Simulation summary

crystal & space group & case & measured & theory & remark & result \\
\hline
BaMg3O4 & Cmmm, #65 & - & - & MACE-MPA-0 (machine-learned potential) & - & enthalpy of formation -2.4 eV/atom \\
ZnInAsTe & R3m, #160 & - & - & r²SCAN & - & hole effective mass (harmonic mean over directions) 0.321 m_0 \\
palladium sulfide & P63/mmc, #194 & +1% isotropic strain within the (0001) plane & - & PBEsol & - & mean density of states in a window of roughly ±0.2 eV centred on EF 0.509 states/eV per atom; strain energy per atom 1.584 meV/atom; avg. in-plane stress (+ = tension) 1.727 GPa \\
C6H4Br2S & P21/c, #14 & at p = 0.5 GPa & - & r2SCAN+D3(BJ) & - & hole effective mass (harmonic mean over directions) 2.177 m_0 \\
La4PtO8 & Cmmm & - & - & evGW0@r2SCAN & - & computed E_gap 3.4 eV \\
Na4WO5 & I4, #79 & - & - & PBEsol & - & bulk modulus B 45 GPa \\
CoAu3In4 & P-3m1, #164 & - & - & PET-OMat-S (machine-learned potential) & - & volume per atom 22 Å³/atom \\
NbSnPtS6 & P3m1 & - & - & rev-vdW-DF2 & - & enthalpy of formation -0.7 eV/atom \\
SrYFe2O5 & P4/mmm, #123 & - & - & HSE06 & - & mean density of states in a window of roughly ±0.2 eV centred on EF 0.021 states/eV per atom; electron spin polarization in an energy window around EF -100 %; maximum local spin moment 3.924 μ_B \\
Mo4SeTe7 & Pm, #6 & - & - & rev-vdW-DF2 & - & volume per atom 25 Å³/atom \\
Pd7In & I4/mmm & - & - & MACE-MPA-0 (machine-learned potential) & without LO-TO splitting & maximum zone-center phonon frequency (no LO-TO splitting) 192 cm^-1 \\
K2AcBiTe4 & P2/m & - & - & HSE06 & doubtful & hole effective mass (harmonic mean over directions) 0.655 m_0 \\
tin selenide & P63mc, #186 & - & - & PBEsol & - & energy difference ΔE with respect to the I4/mmm phase 105.4 meV/atom \\
In4S2Se3Te & Pm, #6 & - & - & rev-vdW-DF2 & - & enthalpy of formation -0.5 eV/atom \\
GaBiO4 & Cmmm, #65 & - & - & SCAN+rVV10 & - & enthalpy of formation -1.4 eV/atom \\
ZnIn3AsSe4 & P1 & P1 order with 44% unlike pairs & - & LAK & doubtful: it includes the strain energy of another functional's geometry & ΔE relative to the P1 ordered structure (50% unlike pairs) 4.952 meV/atom \\
LiNaBi2Te4 & Imma, #74 & ordered, space group Imma, 62% unlike pairs & - & LDA & - & computed E_gap 0.0 eV \\
Y6TaO12 & R-3, #148 & - & - & OFR2 & - & computed E_gap 0.0 eV \\
CdGeP2 & Cm & - & CdGeP2 (I-42d): formation enthalpy = -97.2 kJ/mol & PET-OMAD-S (machine-learned potential) & - & enthalpy of formation 0.0 eV/atom \\
Hg2Zn3Te5 & I-4m2 & -1.5% biaxial strain in the (001) plane & - & rev-vdW-DF2 & - & strain energy per atom 2.161 meV/atom; avg. in-plane stress (+ = tension) -0.736 GPa \\
VWO4 & Pmn21, #31 & - & - & r²SCAN & - & magnetization M 0.4 Bohr magnetons per atom \\
BeFeSi & I4mm, #107 & - & - & PBEsol & doubtful & average electronic part of the relative permittivity 22.21; long-wavelength index of refraction (isotropic average) 4.713 \\
Ga4Al3InAs6Bi2 & Cm, #8 & - & - & PBEsol & - & volume per atom 26 Å³/atom \\
Pb3SnSeSTe2 & Pm, #6 & ordered, space group Pm, 20% unlike pairs & - & r²SCAN & - & enthalpy of formation -0.5 eV/atom \\